Computed values

- single gas-phase pair of neutral W and Hg atoms, zero of energy at infinitely separated atoms, lowest electronic state obtained: scalar-relativistic CCSD(T) (remark: not checked against measurements; lacks spin-orbit coupling, which matters here) interaction energy at a separation of 2.2 Å 1.805 eV, interaction energy at a separation of 2.4 Å 0.372 eV, interaction energy at a separation of 2.6 Å -0.186 eV, interaction energy at a separation of 2.8 Å -0.348 eV
- single gas-phase pair of neutral B and Ir atoms, zero of energy at infinitely separated atoms, lowest electronic state obtained: scalar-relativistic PBE0 (remark: not checked against measurements; lacks spin-orbit coupling, which matters here) interaction energy at a separation of 0.7 Å 192.6 eV, interaction energy at a separation of 0.8 Å 112.2 eV, interaction energy at a separation of 0.9 Å 64.44 eV, interaction energy at a separation of 1 Å 35.49 eV, interaction energy at a separation of 1.1 Å 18.31 eV, interaction energy at a separation of 1.2 Å 8.005 eV
- an isolated pair of neutral Ti and Fe atoms, lowest electronic state found, relative to the separate atoms: scalar-relativistic MP2 (remark: not checked against measurements) interaction energy at a separation of 0.25 Å 6534.7 eV, interaction energy at a separation of 0.3 Å 4180.0 eV, interaction energy at a separation of 0.35 Å 2802.9 eV, interaction energy at a separation of 0.4 Å 1968.8 eV, interaction energy at a separation of 0.45 Å 1435.9 eV, interaction energy at a separation of 0.5 Å 1046.6 eV
- homonuclear pair of neutral thallium atoms in isolation, zero of energy at infinitely separated atoms, lowest electronic state obtained: scalar-relativistic r2SCAN (remark: not checked against measurements) interaction energy at a separation of 1 Å 416.3 eV, interaction energy at a separation of 1.1 Å 269.0 eV
- single gas-phase pair of neutral Pd and Os atoms, zero of energy at infinitely separated atoms, lowest electronic state obtained: scalar-relativistic MP2 (remark: not checked against measurements; lacks spin-orbit coupling, which matters here) interaction energy at a separation of 2 Å -0.375 eV, interaction energy at a separation of 2.2 Å -1.597 eV
- single gas-phase pair of neutral F and Pt atoms, zero of energy at infinitely separated atoms, lowest electronic state obtained: scalar-relativistic LDA (remark: not checked against measurements; lacks spin-orbit coupling, which matters here) interaction energy at a separation of 1.4 Å 1.482 eV, interaction energy at a separation of 1.5 Å -1.972 eV, interaction energy at a separation of 1.6 Å -3.783 eV
- single gas-phase pair of neutral Ca and Zn atoms, zero of energy at infinitely separated atoms, lowest electronic state obtained: scalar-relativistic MP2 (remark: not checked against measurements; less sure, as one determinant describes the pair poorly) interaction energy at a separation of 0.3 Å 4369.2 eV, interaction energy at a separation of 1.3 Å 27.52 eV, interaction energy at a separation of 1.4 Å 19.76 eV, interaction energy at a separation of 1.5 Å 14.57 eV, interaction energy at a separation of 1.6 Å 10.95 eV
- single gas-phase pair of neutral Ar and Sn atoms, zero of energy at infinitely separated atoms, lowest electronic state obtained: scalar-relativistic LDA (remark: not checked against measurements) interaction energy at a separation of 2 Å 2.864 eV, interaction energy at a separation of 2.2 Å 1.099 eV, interaction energy at a separation of 2.4 Å 0.299 eV, interaction energy at a separation of 2.6 Å -0.040 eV, interaction energy at a separation of 2.8 Å -0.160 eV, interaction energy at a separation of 3 Å -0.180 eV
- single gas-phase pair of neutral Y and Ru atoms, zero of energy at infinitely separated atoms, lowest electronic state obtained: scalar-relativistic r2SCAN (remark: not checked against measurements) interaction energy at a separation of 0.7 Å 839.6 eV, interaction energy at a separation of 0.8 Å 509.7 eV, interaction energy at a separation of 0.9 Å 305.0 eV, interaction energy at a separation of 1 Å 181.7 eV, interaction energy at a separation of 1.1 Å 108.4 eV, interaction energy at a separation of 1.2 Å 64.13 eV
- an isolated pair of neutral C and P atoms, lowest electronic state found, relative to the separate atoms: scalar-relativistic PBE0 (remark: not checked against measurements) interaction energy at a separation of 0.3 Å 970.2 eV, interaction energy at a separation of 0.35 Å 672.8 eV, interaction energy at a separation of 0.4 Å 477.2 eV, interaction energy at a separation of 0.45 Å 346.3 eV, interaction energy at a separation of 0.5 Å 257.2 eV, interaction energy at a separation of 0.6 Å 151.7 eV
- single gas-phase pair of neutral P and Cl atoms, zero of energy at infinitely separated atoms, lowest electronic state obtained: scalar-relativistic ωB97M-V (remark: not checked against measurements) interaction energy at a separation of 1 Å 72.76 eV, interaction energy at a separation of 1.1 Å 45.66 eV, interaction energy at a separation of 1.2 Å 27.27 eV, interaction energy at a separation of 1.3 Å 15.27 eV, interaction energy at a separation of 1.4 Å 7.597 eV, interaction energy at a separation of 1.5 Å 2.786 eV
- single gas-phase pair of neutral Kr and Lu atoms, zero of energy at infinitely separated atoms, lowest electronic state obtained: scalar-relativistic LDA (remark: not checked against measurements) interaction energy at a separation of 1.4 Å 41.88 eV, interaction energy at a separation of 1.5 Å 28.66 eV, interaction energy at a separation of 1.6 Å 19.68 eV, interaction energy at a separation of 1.8 Å 9.279 eV, interaction energy at a separation of 2 Å 4.359 eV, interaction energy at a separation of 2.2 Å 2.012 eV
- single gas-phase pair of neutral Mg and S atoms, zero of energy at infinitely separated atoms, lowest electronic state obtained: scalar-relativistic CCSD(T) (remark: not checked against measurements) interaction energy at a separation of 0.4 Å 935.9 eV, interaction energy at a separation of 0.45 Å 720.7 eV, interaction energy at a separation of 0.5 Å 539.6 eV, interaction energy at a separation of 0.6 Å 302.0 eV, interaction energy at a separation of 0.7 Å 178.3 eV, interaction energy at a separation of 0.8 Å 111.3 eV
- an isolated pair of neutral Ga and Cd atoms, lowest electronic state found, relative to the separate atoms: scalar-relativistic CCSD(T) (remark: not checked against measurements) interaction energy at a separation of 2.4 Å 0.119 eV, interaction energy at a separation of 2.6 Å -0.108 eV
- single gas-phase pair of neutral O and Os atoms, zero of energy at infinitely separated atoms, lowest electronic state obtained: scalar-relativistic MP2 (remark: not checked against measurements; lacks spin-orbit coupling, which matters here) interaction energy at a separation of 1.4 Å -4.009 eV, interaction energy at a separation of 1.5 Å -5.757 eV
- single gas-phase pair of neutral B and Y atoms, zero of energy at infinitely separated atoms, lowest electronic state obtained: scalar-relativistic MP2 (remark: not checked against measurements) interaction energy at a separation of 0.4 Å 838.8 eV, interaction energy at a separation of 0.45 Å 608.1 eV, interaction energy at a separation of 0.5 Å 451.4 eV, interaction energy at a separation of 0.6 Å 264.8 eV, interaction energy at a separation of 0.7 Å 163.3 eV, interaction energy at a separation of 0.8 Å 101.3 eV